HgZnSeTe (space group P3m1)
functional: GGA-PBEsol
E_f: -0.3 eV atom⁻¹

HfSi3O8 (space group P3m1)
functional: GGA-PBE
effective mass of electrons: 0.84 m_e